Computed values

Rb$_3$Na(TeO$_3$)$_2$ [P-3m1, #164] / r²SCAN / formation energy: -1.60 eV per atom
Ba3Mg20In14 [Pm-3m] / r²SCAN / nearest neighbours (Mg–In): 2.94 Å / nearest neighbours (Ba–Mg): 3.69 Å
Y$_2$Rh$_2$Ir$_3$B$_4$ [Fmmm, #69] / r²SCAN / calculated band gap with spin-orbit coupling: 0.00 eV
KTl$_3$U$_2$Te$_6$ [C2/m, #12] / r2SCAN+rVV10 / mean Bader basin volume (K): 21.3 Å³ / mean Bader basin volume (Tl): 33.1 Å³ / mean Bader basin volume (U): 23.6 Å³ / mean Bader basin volume (Te): 44.6 Å³